formula; symmetry; theory; result
monoclinic zirconium(IV) molybdate; C2/c; r²SCAN+rVV10, averaged at 300 K; avg. mh* 3.47 m_0
barium yttrium oxide (BaY2O4); Pnma; r²SCAN+rVV10, averaged at 300 K; avg. mh* 3.14 m_0
Ba8In8O19; Cm; r²SCAN, averaged at 300 K, over all directions; avg. mh* 8.63 m_0
YRhO3; Pnma; r²SCAN, averaged at 300 K, over all directions; avg. mh* 2.52 m_0
CoAsS; P213; r²SCAN, without spin-orbit coupling, averaged at 300 K, over all directions; avg. mh* 0.566 m_0
silver orthovanadate (Ag3VO4); C2/c; r²SCAN+rVV10, without spin-orbit coupling, averaged at 300 K, over all directions; avg. mh* 1.36 m_0
ZnZrCl6; P-31c; r²SCAN+rVV10, averaged at 300 K; avg. mh* 5.63 m_0
V2MoO8; Cmm2; r²SCAN+rVV10, averaged at 300 K; avg. mh* 2.10 m_0
YAlTe3; Ama2; r²SCAN+rVV10, averaged at 300 K; avg. mh* 0.47 m_0
YGG (Y3Ga5O12); Ia-3d; r²SCAN, averaged at 300 K, over all directions; avg. mh* 5.76 m_0
BT4 (BaTi4O9); Pmmn; r²SCAN, averaged at 300 K, over all directions; avg. mh* 5.91 m_0
BaCdF4; Cmc2_1; r²SCAN+rVV10, averaged at 300 K; avg. mh* 2.12 m_0
Cs3Sn2I7; I4/mmm; r²SCAN+rVV10, averaged at 300 K; avg. mh* 0.13 m_0
orthorhombic Y2TiO5; Pnma; r²SCAN, averaged at 300 K, over all directions; avg. mh* 2.04 m_0
Lu3Sb5O12; I-43m; r²SCAN, averaged at 300 K, over all directions; avg. mh* 6.79 m_0
BiIrSe; P2_13; r²SCAN, averaged at 300 K, over all directions; avg. mh* 0.41 m_0
BaMgO2; P3121; a calculation of effective masses (r²SCAN on HSE06's structure, without spin-orbit coupling); "avg. mh* 8.60 m_0; minimum eigenvalue of the hole effective-mass tensor 6.28 m_0; effective hole mass mh* along the direction of largest mass 10.56 m_0; DOS effective mass md* for holes 13.13 m_0; vertical energy spacing from the valence band edge to the next band below 0.21 eV; minimum splitting between the top two valence bands near the VBM 0.00 eV"
RbAlSi3O8; P-1; r²SCAN, averaged at 300 K, over all directions; avg. mh* 8.03 m_0
IrSbTe; P2_13; r²SCAN+D4, without spin-orbit coupling, averaged at 300 K; avg. mh* 0.32 m_0
CdGe2I6; P-31m; r²SCAN+rVV10, averaged at 300 K; avg. mh* 1.30 m_0
Ga2Se5; C2/c; r²SCAN, averaged at 300 K, over all directions; avg. mh* 1.06 m_0
CdSbSe2Cl; Pnma; r²SCAN+rVV10, without spin-orbit coupling, averaged at 300 K, over all directions; avg. mh* 2.227 m_0
Li2CdGeS4; Pmn2_1; r²SCAN+rVV10, averaged at 300 K; avg. mh* 1.54 m_0
Li2TeCl6; P-31m; r²SCAN+rVV10, averaged at 300 K; avg. mh* 1.44 m_0